First-principles data

Q: What does PBEsol at r2SCAN's lattice give for O on P's site next to Si on In's site in zinc-blende InP (F-43m) (charge +2, Cs symmetry) (remark: the defect has a further local mode, which wasn't calculated)?
A: The bond length r(Si–O) at the defect centre (64-site cell, one-point Brillouin-zone sampling) is 1.633 Å.

Q: What does r2SCAN+rVV10 give for a surface Si atom (bonded to O and 2 Si, and to F of the adsorbate; 1.5 Å below the adsorbate-free surface's top heavy atom) beside reacted NF3 (split into F2N (on Ge) and F (on Si)) on Si<sub>0.5</sub>Ge<sub>0.5</sub>(100) surface with OH bound to the Si atom and H to the Ge atom of each dimer, on alternating sides of the row (surface coverage 0.82 nm⁻²) (remark: one random arrangement of the alloy; other products may be lower)?
A: The interatomic distance between bonded Si and O atoms is 1.64 Å, the length of the shortest silicon–silicon bond is 2.34 Å, the d<sub>max</sub>(Si–Si) is 2.35 Å and the Si–F(ads) bond length is 1.61 Å.